Compound & Space group & System & Method & Remark & Result \\
\hline
SrCaMgH6 & P3m1 & - & N12 & - & bulk modulus B$_{0}$ 50 GPa \\
KCoBr3 & P63/mmc & spins ferromagnetic & rMGGAC & - & N(E) within ~0.2 eV of E$_{F}$ 1.135 states/eV per atom; spin polarization near the Fermi level -99.99 %; max. atomic spin moment m$_{s}$ 2.634 μB \\
monoclinic ordered HgSe$_{0.75}$S$_{0.25}$ & Cc & - & LDA & - & threshold energy for strong absorption (10 per micrometer) 1.885 eV; refractive index at a wavelength of 589 nm 4.032; k at 589 nm 0.646; refractive index at a wavelength of 193 nm 1.029; k at 193 nm 1.805 \\
Cd2HgTe3 & I4/mmm & - & LDA & - & mean atomic volume 26.4 Å³ per atom \\
tetragonal Sr$_{2}$SnO$_{4}$ (strontium orthostannate) & P4$_{2}$/ncm & (001)-plane biaxial strain: +2.4% & r2SCAN & - & (001) out-of-plane strain -1.912 % \\
CaAg2Sn2 & I4/mmm & - & HSE06 & doubtful: it includes the strain energy of another functional's geometry & enthalpy of formation -0.28 eV atom⁻¹ \\
trigonal Na$_{2}$O (sodium oxide) & P$\bar{3}$m1 & - & RPA@r2SCAN & - & relative energy E$_{rel}$ (reference: R$\bar{3}$m structure) 74.53 meV per atom \\
tetragonal Na$_{2}$TlNbO$_{4}$ & I$\bar{4}$2m & - & LDA & - & orientationally averaged effective hole mass (harmonic average) 1.886 mₑ; c$_{11}$ 109.3 GPa; c$_{12}$ 37.11 GPa; c$_{13}$ 39.31 GPa; c$_{33}$ 55.32 GPa \\